compound & symmetry & system & experiment & theory & remark & ω$_{max}$(Γ) [cm-1] \\
\hline
ordered In$_{0.6}$Ga$_{0.4}$P$_{0.8}$As$_{0.2}$ & Imm2 & -1.5% biaxial strain in the (001) plane, other dimensions held & - & GGA-PBEsol & without LO-TO splitting & 357 \\
PtLi$_{5}$ & P$\bar{6}$2m & - & - & HSE06 & without LO-TO splitting & 459 \\
Cd5HgTe6 & P3m1 & - & - & PET-MAD-S 1.6 (machine-learned potential) & without LO-TO splitting & 160 \\
selenium & C2/m & at 1 GPa & Se (trigonal selenium, P3121) at ambient pressure: highest zone-centre phonon = 237 cm⁻¹ (single crystal, A1, Raman) & r2SCAN+D3(BJ) & without LO-TO splitting & 394 \\
ZrCu2Sn & Fm-3m & - & - & r²SCAN & without LO-TO splitting & 176 \\
InSeH & P$\bar{1}$ & - & - & rVV10 & without LO-TO splitting & 4171 \\
Zr$_{2}$Ta & P6/mmm & - & - & LDA & without LO-TO splitting & 186 \\
NiTa$_{3}$ & Pm$\bar{3}$n & - & - & HSE06 & without LO-TO splitting & 283 \\
ScPd2Zn2 & P-3m1 & - & - & GGA-PBEsol & without LO-TO splitting & 239 \\
ordered MoSi$_{0.5}$Ge$_{0.5}$ & Cmmm & - & - & GGA-PBEsol & without LO-TO splitting & 403 \\
ZnSnSb2 & I-42d & -0.75% biaxial strain in the (110) plane & - & GAM & without LO-TO splitting & 170 \\
GaCuRhTi & F$\bar{4}$3m & +2.4% biaxial strain in the (111) plane & - & r²SCAN & without LO-TO splitting & 239 \\